{"formula": "AuPd", "sg": "R3̄m", "case": "(112̄0)-oriented surface, 8.6 Å slab", "xc": "DFT-PBE", "mean NN distance [Å]": 2.791, "film thickness t from the outermost nuclear positions [Å]": 7.117, "shortest interatomic distance [Å]": 2.753}
{"formula": "O'3-NiNaO₂", "sg": "C2/m", "case": "(100)-oriented surface, 5.0 Å slab", "xc": "DFT (r2SCAN)", "mean NN distance [Å]": 1.923, "film thickness t from the outermost nuclear positions [Å]": 4.857, "shortest interatomic distance [Å]": 1.814}
{"formula": "Al₈YK", "sg": "C2/m", "case": "(010)-oriented surface, 4.3 Å slab", "xc": "DFT (LDA)", "mean NN distance [Å]": 2.724, "film thickness t from the outermost nuclear positions [Å]": 3.410, "shortest interatomic distance [Å]": 2.576}
{"formula": "HgCdSeTe", "sg": "P3m1", "case": "(112̄0)-oriented surface, 6.8 Å slab", "xc": "DFT-PBE", "mean NN distance [Å]": 2.694, "film thickness t from the outermost nuclear positions [Å]": 5.103, "shortest interatomic distance [Å]": 2.616}